Crystal, Symmetry, Case, Method, Remark, Result
Sr₄In₃Al, Pmm2, -, PBEsol, -, average volume per atom 33.0 Å^3/atom
HfW₂S₈, P3̄m1, -, rev-vdW-DF2, -, average volume per atom 25.0 Å^3/atom
La₂Cr₂CSi₂, I4/mmm, at 2 GPa, LDA, -, average volume per atom 16.7 Å^3/atom
ZrIrAl, P-62m, -, SevenNet-l3i5 (machine-learned potential), -, bulk modulus K 145 GPa
K₂CaBr₄, I4/mmm, on the lattice of Rb2CaBr4, PBEsol, -, directional harmonic mean hole mass ⟨1/m_h*⟩⁻¹ 1.929 m₀
Sr2Ag2PSb, P-6m2, +1.5% biaxial strain in the (10-10) plane, HSE06, -, energy difference ΔE with respect to the unstrained lattice 3.333 meV atom⁻¹; avg. in-plane stress (+ = tension) 1.313 GPa
PbO, P4/nmm, -, rev-vdW-DF2, doubtful, directional harmonic mean hole mass ⟨1/m_h*⟩⁻¹ 2.735 m₀
RhGe₄, P3₁21, -, PBEsol, -, bulk modulus K 112 GPa
Co₂Al₃, P3̄m1, -, r2SCAN, -, average volume per atom 13.3 Å^3/atom
Ga₃As₂Sb, P3̄m1, on the lattice of In3As2Sb, SCAN, -, D(E) averaged from about 0.2 eV below to about 0.2 eV above E_F 0.494 states/eV per atom
Sc3Ni2Ag3, P-62m, -, PBEsol, without LO-TO splitting, highest-frequency Γ mode without LO–TO splitting 228 1/cm
CdSnO₃, R3̄c, -, PBEsol, -, lowest ω_opt(Γ) (< 0 if imaginary) -85.80 1/cm; lowest photon energy hν with α ≥ 10 μm⁻¹ 2.788 eV; spectral reflectance at 589 nm 17.64 %; n at 589 nm 2.411; imaginary part of the refractive index at 589 nm 0.273; n at 193 nm 2.072